We ran MS-PBEl on CsRbLi₂SiO₄ in P1̄, No. 2 and found that its calculated bandgap energy is 4.96 eV.
We ran HSEsol+SOC on a (001)-oriented cadmium metagermanate perovskite surface in Pnma, No. 62 (film thickness 10.5 Å) and found that its calculated bandgap energy is 2.59 eV.
We ran r²SCAN+D3(BJ) on a (001)-oriented zinc monoxide surface in Pnma, No. 62 (film thickness 10.4 Å) and found that its calculated bandgap energy is 1.56 eV. Experimentally, bulk ZnO (phase not stated) has a band gap of 3.2 eV (near room temperature).
When a (101̄0)-oriented Ca₅ZnPb₃ surface in P6₃/mcm, No. 193 (film thickness 8.1 Å) is calculated with LDA, the calculated bandgap energy is 0.00 eV.